DFT results

Within GGA-PBEsol, Hg$_2$NCl (space group P6$_3$/mmc) is found to have a volume of 26.0 Å³ per atom.